Simulation summary

| Compound | Symmetry | Case | Theory | net magnetic moment μ [μ_B/atom] |
|---|---|---|---|---|
| Mg2Ir5CoB2 | P4/mbm | - | PBEsol | 0.25 |
| orthorhombic CoTe2 | Pnnm | (001) slab, 9.8-Å-thick slab | PBE | 0.03 |
| FePd | R-3m | (11-20) slab, 8.0-Å-thick slab | PBE | 1.64 |
| Co5NiP3 | Amm2 | - | LAK | 0.44 |